First-principles data

[PBEsol] TlPbGaBr6 (P3): shear modulus (Hill average) = 5.28 GPa, Young's modulus (Hill average) = 12.86 GPa, elastic constant C11 = 26.74 GPa, elastic constant C12 = 15.49 GPa, elastic constant C13 = 1.09 GPa
[MACE-MPA-0 (machine-learned potential)] Zr2CuAs4 (P-4m2): shear modulus (Hill average) = 58.64 GPa, Young's modulus (Hill average) = 151.2 GPa, elastic constant C11 = 214.3 GPa, elastic constant C12 = 85.90 GPa, elastic constant C13 = 91.28 GPa, elastic constant C33 = 135.9 GPa
[PET-OMat-S (machine-learned potential)] TaNbMo2 (Pm): shear modulus (Hill average) = 61.05 GPa, Young's modulus (Hill average) = 167.4 GPa, Poisson's ratio (Hill average) = 0.371, longitudinal speed of sound in a polycrystal = 5.101 km/s, transverse speed of sound in a polycrystal = 2.311 km/s, elastic Debye temperature = 302.2 K
[PBEsol] TaVPt2Al2 (P-4m2): shear modulus (Hill average) = 73.02 GPa, Young's modulus (Hill average) = 192.4 GPa, elastic constant C11 = 284.3 GPa, elastic constant C12 = 103.9 GPa, elastic constant C13 = 137.9 GPa, elastic constant C33 = 251.4 GPa
[PBEsol] InBiTe2 (R-3m): shear modulus (Hill average) = 23.57 GPa, Young's modulus (Hill average) = 58.58 GPa, elastic constant C11 = 71.93 GPa, elastic constant C12 = 17.97 GPa, elastic constant C13 = 28.85 GPa, elastic constant C33 = 48.78 GPa
[r²SCAN] B3 BeSe: shear modulus (Hill average) = 56.34 GPa, Young's modulus (Hill average) = 137.0 GPa, elastic constant C11 = 134.5 GPa, elastic constant C12 = 53.08 GPa, elastic constant C44 = 70.03 GPa, highest zone-centre vibration of the computed cell = 609.7 cm⁻¹
[MACE-MPA-0 (machine-learned potential)] ZrNbTiN3 (P6322): shear modulus (Hill average) = 118.1 GPa, Young's modulus (Hill average) = 311.8 GPa, elastic constant C11 = 447.3 GPa, elastic constant C12 = 172.4 GPa, elastic constant C13 = 211.6 GPa, elastic constant C33 = 538.8 GPa
[PET-OMat-S (machine-learned potential)] PdPtTe10 (P-1): shear modulus (Hill average) = 13.02 GPa, Young's modulus (Hill average) = 34.98 GPa, highest zone-centre vibration of the computed cell = 159.8 cm⁻¹, Poisson's ratio (Hill average) = 0.344, longitudinal speed of sound in a polycrystal = 2.736 km/s, transverse speed of sound in a polycrystal = 1.335 km/s
[PET-OMat-S (machine-learned potential)] Sc4PAsBi2 (P2/m): shear modulus (Hill average) = 29.49 GPa, Young's modulus (Hill average) = 77.70 GPa, highest zone-centre vibration of the computed cell = 289.5 cm⁻¹, Poisson's ratio (Hill average) = 0.318, longitudinal speed of sound in a polycrystal = 4.187 km/s, transverse speed of sound in a polycrystal = 2.164 km/s
[PET-MAD-S 1.6 (machine-learned potential)] Ti2NbAu (P4/mmm): shear modulus (Hill average) = 48.61 GPa, Young's modulus (Hill average) = 130.4 GPa, elastic constant C11 = 176.2 GPa, elastic constant C12 = 137.2 GPa, elastic constant C13 = 100.9 GPa, elastic constant C33 = 205.2 GPa
[PET-OMat-S (machine-learned potential)] Pd4AgAl5 (P4/mmm): shear modulus (Hill average) = 41.65 GPa, Young's modulus (Hill average) = 113.1 GPa, elastic constant C11 = 160.9 GPa, elastic constant C12 = 121.2 GPa, elastic constant C13 = 118.3 GPa, elastic constant C33 = 153.3 GPa
[PET-OMAD-S (machine-learned potential)] Al4CuIr (I422): shear modulus (Hill average) = 16.88 GPa, Young's modulus (Hill average) = 48.46 GPa, highest zone-centre vibration of the computed cell = 347.3 cm⁻¹, Poisson's ratio (Hill average) = 0.435
[PBEsol] YSc4AlN6 (P-3m1): shear modulus (Hill average) = 144.2 GPa, Young's modulus (Hill average) = 351.2 GPa, elastic constant C11 = 399.1 GPa, elastic constant C12 = 119.5 GPa, elastic constant C13 = 98.85 GPa, elastic constant C33 = 435.1 GPa
[PET-MAD-S 1.6 (machine-learned potential)] PbAg2Se2 (P-3m1): shear modulus (Hill average) = 15.84 GPa, Young's modulus (Hill average) = 43.15 GPa, elastic constant C11 = 72.99 GPa, elastic constant C12 = 41.14 GPa, elastic constant C13 = 42.11 GPa, elastic constant C33 = 71.87 GPa
[PET-MAD-S 1.6 (machine-learned potential)] MgScIrPt (F-43m): shear modulus (Hill average) = 28.38 GPa, Young's modulus (Hill average) = 80.05 GPa, elastic constant C11 = 151.5 GPa, elastic constant C12 = 147.9 GPa, elastic constant C44 = 86.02 GPa, Poisson's ratio (Hill average) = 0.410
[PET-MAD-S 1.6 (machine-learned potential)] SrCd4 (I4/mmm) (remark: doubtful: it relaxed to a cell whose proportions differ from the given one's by over 8%): shear modulus (Hill average) = 10.26 GPa, Young's modulus (Hill average) = 28.40 GPa, elastic constant C11 = 52.93 GPa, elastic constant C12 = 27.49 GPa, elastic constant C13 = 41.06 GPa, elastic constant C33 = 50.92 GPa